Task: estimate the r2SCAN+rVV10 result for TaCl5 adsorbed on Si(100)-(2×1), with one H on each dimer atom (coverage 0.85 per nm², intact).
Answer: length of the shortest adsorbate-to-surface Ta-H bond 2.02 Å and largest Ta-Cl bond length change upon adsorption 0.061 Å

Task: estimate the r2SCAN+rVV10 result for TaCl5/α-cristobalite SiO2(101) with 4.9 Si–CH3 nm⁻² (non-dissociative adsorption, θ = 0.61 nm⁻²).
Answer: length of the shortest adsorbate-to-surface Ta-H bond 2.61 Å and largest Ta-Cl bond length change upon adsorption 0.036 Å